Simulation summary

| Compound | Symmetry | Method | Computed band gap [eV] |
|---|---|---|---|
| PbCaHfZrO₆ | F4̄3m, cubic | HSE06@PBE | 4.6 |
| CdZnSeTe | P3m1 | GW (G0W0@PBE) | 1.5 |